Formula & Functional & Remark & Em of the Nb self-interstitial along [1-30] [eV] \\
\hline
Nb self-diffusion along the Σ5 (310)[001] symmetric tilt grain boundary in bcc Nb & r2SCAN & this method missed its lab check; may depend on the cell's width & 1.23 \\